1. Pb$_{5}$STe$_{4}$ (I4/mmm), -1% biaxial strain in the (001) plane: PBEsol strain normal to the (001) plane 0.121 %
2. Mn$_{2}$CuAgSb$_{2}$ (P-4m2), +0.75% biaxial strain in the (001) plane: PBEsol strain normal to the (001) plane -0.664 %